DFT results

Task: estimate the r2SCAN+rVV10 result for the (100) surface of RuPdO4 (Cmmm) (9.5 Å film) (remark: doubtful: it includes the strain energy of another functional's geometry).
Answer: surface energy σ 1.73 J/m^2

Q: What does GGA-PBEsol give for the (100) surface of CsBeF3 (P212121) (7.2 Å film)?
A: The surface energy σ is 0.24 J/m^2.

Q: What does SevenNet-0 (machine-learned potential) give for a (100)-oriented Nb6MoCr surface (I4/mmm) (4.5 Å film)?
A: The surface energy σ is 2.30 J/m^2.

Task: estimate the EAM (force field) result for a (10-10)-oriented WCo surface (P63/mmc) (4.1 Å film).
Answer: surface energy σ 2.35 J/m^2

Q: What does r2SCAN+SOC give for a (010)-oriented Sr2CaGa2Ge2 surface (Immm) (4.6 Å film) (remark: doubtful: it includes the strain energy of another functional's geometry)?
A: The surface energy σ is 0.85 J/m^2.

Task: estimate the optB88-vdW result for a (10-10)-oriented BaPt2In surface (P63/mmc) (12.0 Å film) (remark: doubtful: it includes the strain energy of another functional's geometry).
Answer: surface energy σ 1.33 J/m^2

Task: estimate the HSE result for a (11-20)-oriented Ru2CoNi3 surface (P3m1) (7.8 Å film) (remark: doubtful: it includes the strain energy of another functional's geometry).
Answer: surface energy σ 2.25 J/m^2

Task: estimate the MEAM (force field) result for a (11-20)-oriented Fe3Co5 surface (P3m1) (6.1 Å film).
Answer: surface energy σ 2.21 J/m^2

Task: estimate the r²SCAN result for a (11-20)-oriented LiVSe2 surface (R3m) (10.1 Å film).
Answer: surface energy σ 0.72 J/m^2

Q: What does r²SCAN give for a (010)-oriented Sc6Sb5Se surface (C2/m) (12.2 Å film)?
A: The surface energy σ is 1.12 J/m^2.

Task: estimate the vdW-DF-C09 result for the (101) surface of MgLa2Cu2 (P4/mbm) (5.2 Å film) (remark: doubtful: it includes the strain energy of another functional's geometry).
Answer: surface energy σ 1.39 J/m^2

Q: What does PET-OMat-S (machine-learned potential) give for a (110)-oriented ordered CoGa0.8Al0.2 surface (P4/mmm) (6.0 Å film)?
A: The surface energy σ is 1.50 J/m^2.

Task: estimate the LDA result for a (010)-oriented Mg2CdZnS4 surface (Cm) (6.0 Å film) (remark: doubtful: it includes the strain energy of another functional's geometry).
Answer: surface energy σ 0.69 J/m^2

Task: estimate the r2SCAN+D3(BJ) result for the (100) surface of RbLiZnO2 (C2/m) (14.3 Å film).
Answer: surface energy σ 0.83 J/m^2

Q: What does HSE give for the (100) surface of B5N4P (I-4) (6.0 Å film)?
A: The surface energy σ is 2.91 J/m^2.

Task: estimate the PET-OMat-S (machine-learned potential) result for a (001)-oriented SrNi2Ga2 surface (Fddd) (9.4 Å film).
Answer: surface energy σ 1.23 J/m^2

Q: What does GGA-PBEsol give for a (001)-oriented potassium hexabromoiridate surface (C2/m) (5.9 Å film)?
A: The surface energy σ is 0.08 J/m^2.

Q: What does r2SCAN+SOC give for the (10-10) surface of Ti3AsSe3 (P63/m) (8.5 Å film) (remark: doubtful: it includes the strain energy of another functional's geometry)?
A: The surface energy σ is 0.99 J/m^2.

Q: What does r²SCAN give for a (10-10)-oriented CaNi2Ga surface (P63/mmc) (10.6 Å film)?
A: The surface energy σ is 1.72 J/m^2.

Q: What does HSE give for a (110)-oriented Fr2TlRhF6 surface (Fm-3m) (6.5 Å film)?
A: The surface energy σ is 0.19 J/m^2.

Q: What does r2SCAN+D3(BJ) give for a (010)-oriented BaAgF6 surface (C2/m) (7.7 Å film)?
A: The surface energy σ is 0.30 J/m^2.

Task: estimate the vdW-DF-cx result for the (110) surface of RuIr5Ga4 (P4/mmm) (8.0 Å film) (remark: doubtful: it includes the strain energy of another functional's geometry).
Answer: surface energy σ 2.23 J/m^2

Q: What does PET-MAD-S 1.6 (machine-learned potential) give for a (001)-oriented BaAuGa2 surface (Cmcm) (3.6 Å film)?
A: The surface energy σ is 0.82 J/m^2.

Q: What does HSE give for a (001)-oriented Ta4InSe4S4 surface (F-43m) (15.6 Å film) (remark: doubtful: it includes the strain energy of another functional's geometry)?
A: The surface energy σ is 0.21 J/m^2.

Task: estimate the HSE12s result for a (010)-oriented silver(I) permanganate surface (P21/c) (8.3 Å film) (remark: doubtful: it includes the strain energy of another functional's geometry).
Answer: surface energy σ 0.10 J/m^2

Task: estimate the HSE result for a (100)-oriented Ba2ZnAsSb surface (P21/m) (14.9 Å film).
Answer: surface energy σ 0.28 J/m^2

Q: What does HISS give for a (100)-oriented ordered InAs0.5Sb0.5 surface (P4/nmm) (8.5 Å film) (remark: doubtful: it includes the strain energy of another functional's geometry)?
A: The surface energy σ is 0.37 J/m^2.

Task: estimate the r²SCAN result for a (101)-oriented CaCu4Zn4 surface (I4/m) (7.6 Å film).
Answer: surface energy σ 1.24 J/m^2

Task: estimate the LDA result for a (100)-oriented VZnGa2 surface (I-4m2) (5.4 Å film) (remark: doubtful: it includes the strain energy of another functional's geometry).
Answer: surface energy σ 2.25 J/m^2

Q: What does GGA-PBEsol give for a (100)-oriented Sc5In2Al surface (I4/mmm) (4.5 Å film)?
A: The surface energy σ is 1.14 J/m^2.

Task: estimate the HSE result for the (100) surface of ScRuCoP2 (I-4m2) (7.6 Å film) (remark: doubtful: it includes the strain energy of another functional's geometry).
Answer: surface energy σ 2.05 J/m^2

Q: What does WC give for the (111) surface of WIr3 (Pm-3m) (4.5 Å film) (remark: doubtful: it includes the strain energy of another functional's geometry)?
A: The surface energy σ is 2.65 J/m^2.